Calculated properties

At the DFT (PBEsol) level, a neutral Pb antisite on the S site (Pb_S) in Cs2Pb2STe2 (space group C2/m) (28-atom cell) shows a net magnetic moment of the simulation cell (spin only) of 2 μ_B and a maximum site-projected spin moment of 0.646 μ_B.